Computed values

compound & system & functional & remark & result \\
\hline
IrCl(CO)$_{3}$* → IrCl(CO)$_{2}$* + CO* on Ir(111) precovered with 6.8 Cl atoms/nm² & slab cell with a surface area of 1.03 nm² & harmonic transition-state theory on RPBE//rev-vdW-DF2 & the layer rearranges into a higher form than its reference, and a lower one may exist; may be too fast, as any rise to the separated fragments isn't counted; the reactant is unbound in this method, so this means little & log10 k$_{fwd}$ (s⁻¹) at 200 °C 7.5; log10 k$_{fwd}$ (s⁻¹) at 300 °C 8.4; log10 k$_{fwd}$ (s⁻¹) at 400 °C 9.0 \\
CC(O)O(a) → CO$_{2}$(a) + C(a) on the rhodium (100) surface & - & harmonic transition-state theory on rev-vdW-DF2 & this method missed its lab check on barriers & log10 k$_{fwd}$ (s⁻¹) at 200 °C 10.0; log10 k$_{fwd}$ (s⁻¹) at 300 °C 10.7; log10 k$_{fwd}$ (s⁻¹) at 400 °C 11.1; log10 of the reverse rate constant in s⁻¹ at 300 °C, per site at unit coverages 2.7 \\
the reaction MoCp(CO)(NO)* → MoCp(NO)* + CO* on Mo(321) & - & harmonic transition-state theory on r²SCAN+rVV10//rev-vdW-DF2 & the same calculation in rev-vdW-DF2 missed its lab check on barriers & log10 k$_{fwd}$ (s⁻¹) at 200 °C 5.8; log10 k$_{fwd}$ (s⁻¹) at 300 °C 7.1; log10 of the reverse rate constant in s⁻¹ at 300 °C, per site at unit coverages 6.7 \\
decomposition of CH$_{3}$OH* to CH$_{2}$OH* + H* over Ru(0001) in the presence of coadsorbed cyclopentadienyl (Cp) at 1.3 nm⁻² & slab cell with a surface area of 1.59 nm² & harmonic transition-state theory on RPBE//rev-vdW-DF2 & - & log10 k$_{fwd}$ (s⁻¹) at 200 °C 3.7; log10 k$_{fwd}$ (s⁻¹) at 300 °C 5.2; log10 k$_{fwd}$ (s⁻¹) at 400 °C 6.2; log10 of the reverse rate constant in s⁻¹ at 300 °C, per site at unit coverages 5.4 \\